At the r²SCAN level, a Sr2GaNbO6(100) slab (space group I4/m) (8.3 Å film) shows a surface energy of 1.38 J/m².

According to LDA, a CrB-type yttrium monosilicide(001) slab (17.1 Å film) (remark: doubtful: it includes the strain energy of another functional's geometry) has a surface energy of 1.54 J/m².

At the PET-OMAD-S (machine-learned potential) level, a TaCo(110) slab (space group Cmcm) (8.5 Å film) shows a surface energy of 2.65 J/m².

At the r²SCAN+D3(BJ) level, an Au2AgAl(110) slab (space group P4/mmm) (4.4 Å film) shows a surface energy of 1.29 J/m².

At the HSEsol level, a Sc4GeO8(100) slab (space group C2/m) (5.0 Å film) (remark: doubtful: it includes the strain energy of another functional's geometry) shows a surface energy of 1.15 J/m².

According to MACE-MPA-0 (machine-learned potential), a Pt7ZnSi2(100) slab (space group I4/mmm) (3.9 Å film) has a surface energy of 1.61 J/m².

According to r²SCAN+SOC, the (110) surface of Zr3Mn2Zn (space group P4/mmm) (4.5 Å film) (remark: doubtful: it includes the strain energy of another functional's geometry) has a surface energy of 1.45 J/m².

According to PET-OMAD-S (machine-learned potential), the (010) surface of La3Rh2In3 (space group C2/m) (7.2 Å film) has a surface energy of 1.05 J/m².

According to r²SCAN, a Mg2Pb2SnS5(11-20) slab (space group R3m) (3.9 Å film) has a surface energy of 0.19 J/m².

According to GGA-PBEsol, a RhCu4Zn5(110) slab (space group P4/mmm) (6.3 Å film) (remark: doubtful: the cells may differ in a second way, such as a distortion that only some of them made, so their differences needn't come from the stated change) has a surface energy of 1.46 J/m².

At the PET-MAD-S 1.6 (machine-learned potential) level, a ScAu(110) slab (space group Pm-3m) (9.5 Å film) shows a surface energy of 1.25 J/m².

At the LDA level, a Ti5Se4(001) slab (space group I4/m) (6.9 Å film) (remark: doubtful: it includes the strain energy of another functional's geometry) shows a surface energy of 1.67 J/m².

According to MACE-MPA-0 (machine-learned potential), a MnFe7(100) slab (space group I4/mmm) (5.9 Å film) has a surface energy of 2.47 J/m².

According to r²SCAN, a Ti5ZnSb2(101) slab (space group I4/mcm) (9.2 Å film) has a surface energy of 1.62 J/m².

At the r²SCAN level, a V2Pd2C(10-11) slab (space group R-3m) (4.9 Å film) shows a surface energy of 2.05 J/m².

At the GGA-PBEsol level, a Nb2O2F3(001) slab (space group C2/c) (5.4 Å film) shows a surface energy of 1.08 J/m².